When cubic Ta3InB in Pm-3m is calculated with PET-MAD-S 1.6 (machine-learned potential), the E_f is -0.2 eV atom⁻¹.
We ran PET-OMat-S (machine-learned potential) on In6PAs3Sb2 in P3m1 and found that its volume is 31 Å³ per atom.
When tetragonal HfCo2Ag in P4/mmm (constrained to the HfCo2Cu lattice) is calculated with r²SCAN+rVV10, the total magnetic moment per atom is 0.2 μB/atom.
We ran r2SCAN on LaCu2Zn2 in I4/mmm (+1% biaxial strain in the (110) plane) (remark: without LO-TO splitting) and found that its highest optical phonon frequency at Γ is 181 cm⁻¹.
We ran r2SCAN on tetragonal Zr2Ag3 in P4/nmm (+1% (100) biaxial strain) and found that its DOS near E_F (about ±0.2 eV) is 0.583 states/eV per atom, its elastic strain energy is 0.809 meV atom⁻¹ and its mean in-plane stress σ_∥ (positive = tensile) is 0.780 GPa.
We ran PBEsol+DMFT on trigonal TiTa2W3 in P-3m1 and found that its maximum dynamically screened moment of a d shell in the paramagnetic state is 0.254 μB, its largest instantaneous d-electron local moment is 1.606 μB and its QP mass enhancement is 1.082.
When ZrNbAl4 in P6/mmm is calculated with HSE06, the volume is 17 Å³ per atom.
When orthorhombic Ni5Pb in Cmmm (constrained to the Ni5Ge lattice) is calculated with PBEsol (remark: without LO-TO splitting), the highest optical phonon frequency at Γ is 334 cm⁻¹.